Computed values

Calculations on the Ga 2p core level of MnGa4 (space group Im-3m) (reference: gallium, in space group 64) with r2SCAN yield a binding energy below the Fermi energy of 1116.42 eV, a core-level binding energy shift of 0.02 eV, an initial-state term of the binding energy shift ΔE$_{B}$ of -0.03 eV and a core-hole screening contribution to the binding energy shift of 0.05 eV.

With r2SCAN, we obtain for KPr(SO$_{4}$)$_{2}$ (space group P-1) (at 300 kelvin) an intragranular κ$_{lat}$ along the a axis (grain size 100 nm) of 1.1 W/(m·K), a lattice thermal conductivity κ$_{L}$ of an individual 100 nm crystallite along the b axis of 1.1 W/(m·K) and a c-axis lattice thermal conductivity of a single 100 nm grain of 0.90 W/(m·K).

Calculations on MgHg$_{2}$Se$_{2}$S (space group Cmc2$_{1}$) with r²SCAN+rVV10 and r²SCAN (remark: signs depend on the cell's orientation) yield a piezoelectric matrix element d$_{15}$ (strain-charge form) of -24.6 pC/N, a piezoelectric matrix element d$_{24}$ (strain-charge form) of -21.7 pC/N, a piezoelectric matrix element d$_{31}$ (strain-charge form) of -5.2 pC/N, a piezoelectric matrix element d$_{32}$ (strain-charge form) of -3.7 pC/N and a piezoelectric matrix element d$_{33}$ (strain-charge form) of 8.2 pC/N.

With r2SCAN, we obtain for BaZrTeO6 (space group P-31c) a u$_{rms}$ of Ba along c at 298 K of 0.083 Å, a root mean square atomic displacement (Ba, ⊥ c, 298 K) of 0.112 Å, a u$_{rms}$ of Zr along c at 298 K of 0.110 Å, a root mean square atomic displacement (Zr, ⊥ c, 298 K) of 0.073 Å, a u$_{rms}$ of Te along c at 298 K of 0.083 Å and a root mean square atomic displacement (Te, ⊥ c, 298 K) of 0.070 Å.